{"compound": "isolated neutral As–Re diatomic system", "system": "lowest state found, impact parameter b = 0, vs. E_cm", "method": "scalar-relativistic r2SCAN", "remark": "not checked against measurements", "turning-point distance for a collision energy of 1000 eV [Å]": 0.670, "turning-point distance for a collision energy of 3000 eV [Å]": 0.4964}
{"compound": "hydroxylated m-HfO2(-111) [2.3 terminal + 2.3 bridging OH nm⁻², 1.5 OH nm⁻² → F]", "system": "1.31 nm² supercell", "method": "HSE06//r2SCAN+rVV10", "surface-modification-induced change in vacuum level relative to the electrostatic potential at the slab center [eV]": 0.16}
{"compound": "N at the coincidence interface of Ir(111) with N-terminated WC-type TaN(0001)", "system": "most stable interstitial site, one solute atom per 1.02 nm², matched at 16:13 surface cells, rotated by 13.9°, TaN strained by 2.7% and 2.7%", "method": "r2SCAN", "remark": "not checked against measurements; an idealized interface, with no sites tried inside the TaN", "energy change on moving the solute from an interstitial site in bulk Ir to the segregation site [eV]": -1.46}
{"compound": "the gas-phase dissociation SnMe3(NMe2)⁻ → SnMe2(NMe2) + CH3⁻", "method": "ωB97M-V//ωB97X-D3(BJ)", "remark": "not checked against measurements; the ion is at best metastable", "ΔE_diss(0 K) [eV]": 2.29}
{"compound": "gaseous RuCl(CO)", "system": "name: carbonylchlororuthenium", "method": "ωB97M-V//ωB97X-D3(BJ)", "remark": "a ground state's spin is unsure", "spin multiplicity of the ground state": 4}
{"compound": "bare TiN(100) slab", "system": "reaction C6H6N* + H2 → aniline + H* at a full inhibitor layer of aniline (bound by aniline → C6H6N* + ½ H2; 4.5 per nm²), 1.78 nm² surface unit cell, gas-phase pressure of 10 Pa", "method": "transition-state theory on rev-vdW-DF2//r2SCAN+rVV10", "remark": "r2SCAN+rVV10 missed its lab check on layers' densities and losses", "Arrhenius activation energy referenced to the adsorbed state at 250 °C [eV]": 0.43, "log10(k/s⁻¹) from the adsorbed state at 250 °C": 7.6, "log10 of the back-reaction rate constant in s⁻¹ at 250 °C": 11.6, "k_B T² d ln k_des/dT for the gaseous product at 250 °C [eV]": 1.45, "log10 k in s⁻¹ for the product desorption step at 250 °C": 4.7, "base-10 logarithm of the reactive sticking coefficient, 250 °C": -13.1}
{"compound": "the aqueous reaction CH3C(O)OOH + H15FSi10 (SMILES F[Si]12[SiH2][SiH]3[SiH2][SiH]([SiH2][SiH]([SiH2]3)[SiH2]1)[SiH2]2) → CH3COOH + H15FOSi10 (SMILES F[Si]12O[SiH2][SiH]3[SiH2][SiH]([SiH2][SiH]([SiH2]3)[SiH2]1)[SiH2]2)", "system": "undissociated molecules at 1 mol/L in pure water, no explicit solvent", "method": "r2SCAN-D4/SMD//B3LYP-D4", "remark": "checked against only a few measurements", "Gibbs free energy of reaction at 25 °C [kJ/mol]": -482.7}
{"compound": "In atom occupying an Ta site in amorphous Ta2N", "system": "site average", "method": "r2SCAN", "remark": "not checked against measurements; a learned potential made the glass", "E_sub with μ_In and μ_Ta set to the bulk elements [eV]": 2.20}
{"compound": "H3PO4 attack on a Ti(OH)3-OTi(OH)3 cluster representing TiO2 with Ti–O bond rupture in aqueous medium", "system": "explicit solvation by 3 further H2O, 1 mol dm⁻³ etchant, mechanism in which the metal first coordinates the new ligand", "method": "PBE0-D3(BJ)/SMD//B3LYP-D4", "remark": "this method missed its lab check; rough, as its top isn't a saddle; B3LYP-D4 and ωB97M-V disagree, so the saddle may be misplaced; the metal has fewer neighbors than in many solids, so may react far more easily than its film; the metal may hold too few waters; ωB97M-V's barriers on metals are below measured ones; forms with a further bridge, which can be much lower, were left out", "overall free-energy barrier ΔG‡ (25 °C, largest climb from the reactants or any earlier minimum) [kJ/mol]": 36.5, "decadic logarithm of the Eyring–Polanyi rate per bond in s⁻¹ at 25 °C with etchant at 1 mol dm⁻³": 6.4}
{"compound": "appearance of H⁺ from gaseous NHCl under electron impact (co-products: NCl + 2 e⁻)", "method": "ωB97M-V//ωB97X-D3(BJ)", "remark": "not checked against measurements", "reaction threshold energy from thermochemistry at 0 K [eV]": 16.76}
{"compound": "first transition state in the aqueous cleavage of the Si-Si bond of SiH2-Si on an edge of a ten-atom cage cut from silicon and capped with H, as on a (100) face (a cluster model of silicon) by F⁻", "system": "3 further explicit waters, etchant at 1 mol/L, direct path with no adduct; at this point: Si-F forms and Si-Si breaks", "method": "B3LYP-D4/C-PCM", "Si(central)–Si(leaving) bond length [Å]": 3.101, "magnitude of the imaginary vibrational frequency [cm-1]": 43, "bond-forming Si–F distance [Å]": 1.672, "angle between the forming bond and the leaving-group bond [°]": 77}
{"compound": "EtCp adsorbed on Al-terminated RuAl(100)", "method": "r2SCAN+rVV10//rev-vdW-DF2", "remark": "the same calculation in rev-vdW-DF2 missed its lab check", "reaction energy of formation from gaseous CH4 and gaseous H2 [eV]": 6.75}
{"compound": "Mn replacing Al at the coincidence heterointerface of RuAl(110) and the Ti-terminated (111) face of TiN", "system": "solute occupying the most compressed Al site, one per 1.64 nm², surface cells matched 13:21, rotated by 11.3°, TiN strained 1.7% and -1.2%", "method": "r2SCAN", "remark": "not checked against measurements; an idealized interface, with no sites tried inside the TiN", "bulk-to-segregation-site energy difference for the solute, substitutional in bulk RuAl as reference (negative = exothermic segregation) [eV]": 0.07}
{"compound": "thermal ALD of TiSi2 on Si-terminated C54-TiSi2(111) from TiCpCl3, then SiH2Cl2", "system": "doses: 10 Pa for 2 s then 100 Pa for 10 s, with 5 s purges", "method": "a mean-field microkinetic model on RPBE//rev-vdW-DF2 (worse than guessing on published processes)", "remark": "this model missed its lab check; the model has no sink for the precursor's carbon, so any that stays limits growth; saturation is unsure, as dense layers rebuild the surface; no growth of TiSi2; that may be false, as this functional puts deposition too far uphill", "net Si gain per ALD cycle at a substrate temperature of 100 °C [atoms/nm²]": 0.00, "net Ti gain per ALD cycle at a substrate temperature of 100 °C [atoms/nm²]": 0.00, "net Si gain per ALD cycle at a substrate temperature of 300 °C [atoms/nm²]": 0.00, "net Ti gain per ALD cycle at a substrate temperature of 300 °C [atoms/nm²]": 0.00, "net Si gain per ALD cycle at a substrate temperature of 400 °C [atoms/nm²]": 0.00, "net Ti gain per ALD cycle at a substrate temperature of 400 °C [atoms/nm²]": 0.00}
{"compound": "indium zinc oxide (amorphous, 1 In per 3 Zn)", "system": "O atom (bonded to 2 In and 2 Zn; 3.50 Å from the defect) at an O vacancy (charge +2; the missing O was bonded to 1 In and 3 Zn; nearest metals Zn at 2.1 Å, In at 2.2 Å, Zn at 2.3 Å, Zn at 2.4 Å and In at 3.4 Å)", "method": "HSE06 on r2SCAN geometries", "remark": "such values missed their lab check; a learned potential made the glass; includes a lasting rearrangement of the glass", "¹⁷O quadrupolar coupling constant C_Q [MHz]": -2.39}
{"compound": "gaseous Ga(acnac)", "system": "acnac: 4-methylamino-3-penten-2-onato", "method": "PBE0-D3(BJ)", "electric dipole moment [D]": 3.74, "E_HOMO [eV]": -5.93, "computed HOMO-LUMO energy gap [eV]": 4.85, "zero point energy [kJ/mol]": 401.5, "molar entropy under standard conditions of pressure, 298 K [J/(mol K)]": 424, "harmonic IR peak position of the most intense band [cm-1]": 1582}
{"compound": "MoN", "space_group": "Pnma", "system": "interstitial Cu", "method": "PBEsol on r2SCAN geometries", "remark": "not checked against measurements; the perfect host can distort, which makes this less sure", "dissolution energy of Cu, referenced to bulk Cu [eV]": 6.39}
{"compound": "AlN in the amorphous state", "system": "reaction Al-N + NH3 → Al-NH2 + H-N of one molecule with one Al-N bond, at one 1.86 Å bond picked for a low product, with the attacked Al bonded to 4 N, and the leaving N to 4 Al at angles of 94°, 101° and 139° to the bond", "method": "r2SCAN on r2SCAN+rVV10 geometries", "remark": "barely checked against measurements; a learned potential made the glass; other bonds change too; probably about 0.2 eV too low, to judge by coupled cluster on molecules; the search is unsure in glasses with a metal; the attacked bond doesn't fully break; includes a lasting rearrangement of the glass", "reaction barrier measured from the free molecule and the empty glass [eV]": 0.95}
{"compound": "near-interface oxygen vacancy in the a-HfO2/a-InGa3Zn2O8 stack with 2 Al substituted for 2 Hf next to the vacancy", "system": "0.2 angstroms inside the HfO2 (amorphous) from interface 1", "method": "HSE06", "remark": "one site in one model; includes a wider rearrangement of the stack; a lower structure may be missing; a nearby site is lower; a lower state of another sort isn't counted; a hybrid's energy for a metal is a doubtful reference; not checked against measurements", "passivation reaction energy (negative if exothermic) exchanging atoms with fcc Al and hcp Hf (Fermi level at mid-gap of amorphous InGa3Zn2O8) [eV]": 7.32}
{"compound": "clean ruthenium (0001) surface", "system": "tetrakis(dimethylamido)hafnium adsorbed on a full inhibitor layer of acetylacetone (enol) (bound by Hacac → C5H7O2* + ½ H2; 2.5 per nm²), 1.57 nm² surface unit cell, gas-phase pressure of 10 Pa", "method": "transition-state theory on rev-vdW-DF2//r2SCAN+rVV10", "remark": "not checked against measurements; with estimated vibrations", "log10(equilibrium coverage) of the molecularly adsorbed species at 250 °C, as a fraction of sites and with reactions neglected": -8.1}
{"compound": "InGaZnO4 in the amorphous state", "system": "Zn atom (bonded to 5 O; 2.66 Å from the defect) at interstitial H (charge -1; as a hydroxyl; nearest metals Ga at 2.3 Å, Ga at 2.4 Å, Zn at 2.4 Å, In at 2.6 Å and Zn at 2.7 Å)", "method": "HSE06 on r2SCAN geometries", "remark": "such values missed their lab check; a learned potential made the glass; it may ionize in a larger cell; metals trap two of the electrons, and in HSE06 such forms are almost never as stable as charge +1; includes a lasting rearrangement of the glass", "⁶⁷Zn quadrupole coupling constant (C_Q) [MHz]": 22.7}
{"compound": "gas-phase dissociative electron attachment e⁻ + PdCp(NH2) → Pd(NH2)⁻ + Cp", "method": "B2GP-PLYP-D3(BJ)//ωB97X-D3(BJ)", "remark": "not checked against measurements", "reaction threshold energy from thermochemistry at 0 K [eV]": 1.18}
{"compound": "Sn on Zn's site with added H near the interface of amorphous Al2O3 on amorphous InGaZn4O7", "system": "0.3 Å into the amorphous InGaZn4O7 from interface 1", "method": "r2SCAN", "remark": "one site in one model; a metastable level in HSE06; the glass itself may hold the carrier; the same calculation in HSE06 missed its lab check", "(+2/+1) charge transition level above the VBM of amorphous InGaZn4O7 [eV]": 0.64}
{"compound": "amorphous In-Ga-Zn oxide (In:Ga:Zn = 1:2:1)", "system": "O atom (neighbours Ga at 1.82 Å (which has 4 O), Ga at 1.89 Å (5 O), In at 2.09 Å (5 O); 2.66 Å from the defect) at an O vacancy (charge 0; the missing O was bonded to 1 In, 2 Ga and 1 Zn; nearest metals Ga at 1.6 Å, In at 1.7 Å, Ga at 2.5 Å, Zn at 2.6 Å and In at 3.8 Å)", "method": "r2SCAN", "remark": "such values missed their lab check; a learned potential made the glass", "¹⁷O quadrupolar coupling constant C_Q [MHz]": 5.89, "electric-field-gradient (EFG) asymmetry η": 0.34}